Crystal, Space group, System, Theory, Remark, Calculated E_gap (HOMO-LUMO) [eV]
orthorhombic lead zirconium titanium oxide (Pb3ZrTi2O9), "Pmm2, #25", "neutral oxygen vacancy (site 5 of 6), 30-atom cell", HSE06 hybrid DFT, -, 1.734
orthorhombic PdSeS, "P2_12_12_1, #19", "neutral sulfur vacancy, 24-atom cell", LAK, -, 0.077
trigonal Pt4TeS3Se4, "P3m1, #156", "arsenic replacing selenium (site 2 of 2), 1 in 12", DFT (PBEsol), -, 0.000
orthorhombic InGaAsSb, "Pmm2, #25", -, WC, -, 0.000
Hg4SeS3, P-43m, "I substituting for S, 1 in 12", optB88-vdW, -, 0.000
monoclinic tantalum niobium phosphide (TaNb3P4), "Cm, #8", -, DFT (PBEsol), -, 0.000
LiScBi2O7, C2, -, PBEsol0, -, 2.603
cubic chromium rhenium oxide (CrReO4), "P-43m, #215", "nitrogen replacing oxygen, 3.12% N", r2SCAN+rVV10, -, 0.000
trigonal cadmium mercury selenide (Cd2HgSe3), "P3m1, #156", "neutral cadmium vacancy (site 2 of 2), 24-atom cell", DFT (PBEsol), "doubtful: the moment doesn't fit the electron count, so bands are partly filled on this k-mesh", 0.000
TiO2, Fd-3m, "F substituting for O, 25% F", DFT (PBE), -, 0.000
Ga3NP2, P3m1, "O substituting for N, 1 in 4", DFT (PBE), -, 0.000
trigonal Ge, "P-3m1, #164", "neutral hydrogen interstitial, 36-atom cell", WC, -, 0.000